First-principles data

Task: estimate the DFT-r2SCAN result for BAs (F-43m) (biaxial tension, εxx = εyy, σzz = 0, z ⊥ (110)).
Answer: in-plane normal stress (along [001], at the highest stress, positive in tension) 28.8 GPa, in-plane normal stress (perpendicular to [001] in the plane, at the highest stress, positive in tension) 25.6 GPa, shortest B-As distance (among the unstrained crystal's neighbours, at the highest stress) 2.13 Å and longest B-As distance (among the unstrained crystal's neighbours, at the highest stress) 2.43 Å

Task: estimate the DFT-r2SCAN result for Ru (Fm-3m) (biaxial tension, εxx = εyy, σzz = 0, z ⊥ (100)) (remark: run without spin, though a magnetic state lies lower at the highest stress; past the first instability in r2SCAN).
Answer: in-plane normal stress (along [010], at the highest stress, positive in tension) 35.0 GPa, in-plane normal stress (perpendicular to [010] in the plane, at the highest stress, positive in tension) 35.0 GPa, shortest Ru-Ru distance (among the unstrained crystal's neighbours, at the highest stress) 2.71 Å and longest Ru-Ru distance (among the unstrained crystal's neighbours, at the highest stress) 2.98 Å